DFT results

| Formula | Space group | lab value | Theory | Result |
|---|---|---|---|---|
| GeNi<sub>3</sub>Y<sub>3</sub> | C2/m | - | r2SCAN | volume-normalised absorption cross-section of a small spherical particle in water over 400–700 nm 20 μm²/μm³; volume-normalised absorption cross-section of a small spherical particle in water over 700–1350 nm 5.2 μm²/μm³ |
| Mn<sub>2</sub>Sb<sub>3</sub> | R-3c | - | r2SCAN | bandgap calculated with spin–orbit coupling (SOC) 0.00 eV |
| Au<sub>8</sub>Mg<sub>2</sub>Ni | Immm | - | r2SCAN | average Bader volume of Mg 5.5 Å3; average Bader volume of Ni 10.9 Å3; average Bader volume of Au 21.0 Å3 |
| F<sub>6</sub>NiRh | Fm-3m | - | r2SCAN+U | electron DOS mass m<sub>de</sub> 14 mₑ; effective density of states in the conduction band at 300 K 1.3e+21 cm^-3; energy offset of the next same-spin conduction band 1.47 eV; opposite-spin CB edge relative to the overall CB minimum 1.35 eV; hole mass 4.9 mₑ; m*<sub>DOS</sub>,h 10 mₑ |
| CuSe2 | Pa-3 | CuSe2 (phase not stated): plasma energy = 5.4 eV (approximate, free-carrier part with interband transitions removed, reflectivity Drude-oscillator fit) | r2SCAN | ħω_p (intraband, unscreened) 3.80 eV; lowest bulk plasmon energy 20.30 eV; solar energy absorption of an opaque layer 56 %; VLT (10 nm film) 45 %; mean imaginary part of the interband dielectric function from 800 to 2500 nm 14 |
| HfV2Ni9 | P4/mmm | - | r2SCAN | V<sub>zz</sub>(Hf) -0.70 ×10²¹ V/m²; electric field gradient asymmetry η at the hafnium nucleus 0.00; Hf quadrupolar coupling magnitude 56.7 MHz; highest pure quadrupole resonance frequency of hafnium 12.1 MHz; V<sub>zz</sub>(V) -0.27 ×10²¹ V/m²; electric field gradient asymmetry η at the vanadium nucleus 0.00 |
| LaNi<sub>2</sub>SbSn | P4/nmm | - | r2SCAN | NN Ni–Sb separation 2.55 Å; NN Ni–Sn separation 2.58 Å; NN La–Ni separation 3.29 Å |
| CsBi2Br7 | P-1 | - | r2SCAN+rVV10 | effective mass of holes at 5° to the a-axis 3.9 mₑ; m<sub>h</sub>* (9° from b*) 5.7 mₑ; hole effective mass at 6 degrees from the direction perpendicular to the ab plane 9.1 mₑ |